Simulation summary

Calculations on Fe6Co2PtNi [P4mm, no. 99] with r2SCAN yield a N(E) within ~0.4 eV of EF of 0.548 states/eV per atom, a spin polarisation near the Fermi level of -52.79 % and a largest atomic spin magnetic moment of 3.161 Bohr magnetons.
With PBEsol, we obtain for a neutral boron monovacancy (VB) in Y3Ir7B2 [C2/m, no. 12] (36-atom simulation cell) a N(E) within ~0.4 eV of EF of 0.767 states/eV per atom.
Calculations on P substituting for Si (site 5 of 6) in Si3C [P-1] (1 in 24) with GFN1-xTB (tight binding) yield a N(E) within ~0.4 eV of EF of 0.194 states/eV per atom.
With r2SCAN, we obtain for Fe substituting for Cr (site 2 of 2) in MgCr4S8 [R-3m] (1 in 8) a N(E) within ~0.4 eV of EF of 0.426 states/eV per atom, a spin polarisation near the Fermi level of 62.47 %, a net spin magnetisation per cell of 20.11 Bohr magnetons and a largest atomic spin magnetic moment of 2.808 Bohr magnetons.
With BEEF-vdW, we obtain for a neutral indium monovacancy (VIn) in Sc6In2N [Fm-3m, no. 225] (36-atom simulation cell) a N(E) within ~0.4 eV of EF of 0.986 states/eV per atom.
With r2SCAN, we obtain for substitutional tantalum on the zirconium site (TaZr) in Hf4ZrCu [P4/mmm, no. 123] (1 out of 4) a N(E) within ~0.4 eV of EF of 0.975 states/eV per atom.
With HSE06, we obtain for neutral antisite scandium on the magnesium sublattice (ScMg) in Mg3Sc3Rh2 [P-62m, no. 189] (24-atom simulation cell) a N(E) within ~0.4 eV of EF of 0.557 states/eV per atom.
Calculations on Ni substituting for Pt in PtPd3Al3Si [R3] (1 in 4) with PBEsol yield a N(E) within ~0.4 eV of EF of 0.249 states/eV per atom.
With HSE06, we obtain for substitutional lead on the aluminum site (PbAl) in Al2C [P-3m1, no. 164] (1 out of 18) a N(E) within ~0.4 eV of EF of 0.096 states/eV per atom.
Calculations on BaZrP2 [C2/m, no. 12] with PBEsol yield a N(E) within ~0.4 eV of EF of 0.236 states/eV per atom, a G_Hill of 44.45 GPa, a Young's modulus E in the Hill approximation of 111.8 GPa, an isotropic Poisson ratio (VRH) of 0.257, a longitudinal sound velocity vl (polycrystalline) of 5.184 km s⁻¹ and an aggregate shear-wave velocity VS of 2.965 km s⁻¹.
With r2SCAN, we obtain for substitutional mercury on the gallium site (Hg_Ga) in MAX-phase V2GaC (1 out of 8) a N(E) within ~0.4 eV of EF of 0.576 states/eV per atom.
With HSE06, we obtain for a neutral Ge vacancy (next to 2 Ge, 1 Ir and 5 Pt) in IrPt3Ge4 [Pm] (32-atom cell) a N(E) within ~0.4 eV of EF of 0.197 states/eV per atom.